Calculated properties

Q: What does HSE06@PBE give for Zn$_{2}$PI in R3m (under 1 GPa pressure)?
A: The theoretical min. direct gap is 1.866 eV.

Q: What does PBEsol give for GeNiSi in F-43m (on the lattice of PtNiSi)?
A: The magnetic moment per atom is 0.00 Bohr magnetons per atom.

Task: estimate the LDA result for Co2Ni2Cu in R3m (+1.5% biaxial strain in the (0001) plane).
Answer: magnetic moment per atom 0.86 Bohr magnetons per atom

Task: estimate the WC result for Zn$_{4}$S$_{3}$Se in P3m1 (under 4.5 GPa pressure).
Answer: theoretical min. direct gap 1.696 eV

Q: What does PBE give for In$_{5}$B$_{2}$Sb$_{7}$ in R3m?
A: The formation enthalpy is 0.25 eV atom⁻¹.

Q: What does PBE give for MnTiP$_{2}$ in P-3m1?
A: The volume per atom is 14.4 Å³/atom.

Q: What does PBE+D3(BJ) give for NaZn2Ge2 in I4/mmm (+2% uniaxial strain along [001], other dimensions held)?
A: The density of electronic states g(E) within roughly 0.2 eV on either side of the Fermi level is 0.194 states/eV per atom, the E$_{strain}$ is 2.753 meV atom⁻¹ and the uniaxial stress σ (positive in tension) is 2.249 GPa.

Task: estimate the LDA (VWN) result for TiCoNi$_{2}$Si$_{8}$ in Cmmm.
Answer: density of electronic states g(E) within roughly 0.4 eV on either side of the Fermi level 0.383 states/eV per atom

Task: estimate the r2SCAN result for O6RuSnSr2 in #87.
Answer: max. atomic spin moment m$_{s}$ 1.510 μB

Task: estimate the PBEsol result for Si$_{2}$CGe in P3m1 (-3.6% [0001] uniaxial strain).
Answer: density of electronic states g(E) within roughly 0.2 eV on either side of the Fermi level 0.231 states/eV per atom, average electron speed at the Fermi level 5.029 10⁵ m/s, E$_{strain}$ 14.09 meV atom⁻¹ and uniaxial stress σ (positive in tension) -9.113 GPa

Task: estimate the RPBE result for titanium monoaluminide in P4/nmm (+3% [110] uniaxial strain, lateral dimensions fixed) (remark: doubtful).
Answer: E$_{strain}$ 6.602 meV atom⁻¹

Task: estimate the r2SCAN result for CuZnGaSb2 in Pmmm (remark: doubtful: it includes the strain energy of another functional's geometry).
Answer: formation enthalpy 0.23 eV atom⁻¹